Simulation summary

[r²SCAN] BaNi₂P₃ (space group Cmcm): lightness (L*) = 75, CIELAB a* (+ red, − green) = -2, b* value = 16, chroma in the CIE L*a*b* colour space = 17
[r²SCAN] Sr₂MgAu₄Ge₃ (space group P-4m2): lightness (L*) = 78, CIELAB a* (+ red, − green) = -5, b* value = 5, chroma in the CIE L*a*b* colour space = 7
[r²SCAN] BaNiS2 (space group P4/nmm): lightness (L*) = 49, CIELAB a* (+ red, − green) = 4, b* value = -5, chroma in the CIE L*a*b* colour space = 6
[r²SCAN] BaCu2Al9 (space group I41/amd): lightness (L*) = 89, CIELAB a* (+ red, − green) = 1, b* value = 2, chroma in the CIE L*a*b* colour space = 3
[r²SCAN] Ce (space group Cmcm): lightness (L*) = 86, CIELAB a* (+ red, − green) = 0.00, b* value = 2, chroma in the CIE L*a*b* colour space = 2
[r²SCAN] Pd₄Cu₅Al (space group P-1): lightness (L*) = 83, CIELAB a* (+ red, − green) = 1, b* value = 5, chroma in the CIE L*a*b* colour space = 5
[r²SCAN] MgZnGa (space group Amm2): lightness (L*) = 86, CIELAB a* (+ red, − green) = -1, b* value = -5, chroma in the CIE L*a*b* colour space = 5
[r²SCAN] TiW (space group P2₁/m): lightness (L*) = 77, CIELAB a* (+ red, − green) = 2, b* value = 2, chroma in the CIE L*a*b* colour space = 3
[r²SCAN] Ca3Cu2Ga9 (space group Immm): lightness (L*) = 83, CIELAB a* (+ red, − green) = 1, b* value = 1, chroma in the CIE L*a*b* colour space = 1
[r²SCAN] Y2Sc2CSb2 (space group I4/mmm): lightness (L*) = 64, CIELAB a* (+ red, − green) = 2, b* value = -7, chroma in the CIE L*a*b* colour space = 7
[r²SCAN] Zr₂Mo (space group C2/m): lightness (L*) = 78, CIELAB a* (+ red, − green) = -1, b* value = 0.00, chroma in the CIE L*a*b* colour space = 1
[r²SCAN] Sr₆Zn₅Ga (space group Cmmm): lightness (L*) = 83, CIELAB a* (+ red, − green) = 0.00, b* value = 0.00, chroma in the CIE L*a*b* colour space = 0.00
[r²SCAN] ScGe₃ (space group Cmcm): lightness (L*) = 84, CIELAB a* (+ red, − green) = 2, b* value = 4, chroma in the CIE L*a*b* colour space = 5
[r²SCAN] La2IrPdGe4 (space group Amm2): lightness (L*) = 73, CIELAB a* (+ red, − green) = 0.00, b* value = 2, chroma in the CIE L*a*b* colour space = 2
[r²SCAN] HfCoZnAl (space group F-43m): lightness (L*) = 76, CIELAB a* (+ red, − green) = -2, b* value = 2, chroma in the CIE L*a*b* colour space = 3
[r²SCAN] LiBa2OsO6 (space group Fm-3m): lightness (L*) = 58, CIELAB a* (+ red, − green) = 0.00, b* value = -7, chroma in the CIE L*a*b* colour space = 7